monoclinic LaSeS (P21/c, monoclinic), (10-2) slab | r2SCAN meta-GGA | surface energy 0.59 J/m²